(101) face of alpha-cristobalite SiO2 carrying 4.9 hydroxyls per square nanometre as single silanols, Ga atom (bonded to 4 Cl) of intact adsorbed Ga2Cl6, adsorbate coverage of 0.61 per nm² by r2SCAN+rVV10 (remark: partly dissociated, with a bond stretched by over 18%) -> minimum bond distance r_min(Ga–Cl) 2.12 Å, longest Ga–Cl bond 2.37 Å, height h above the top non-H atom of the adsorbate-free slab 2.6 Å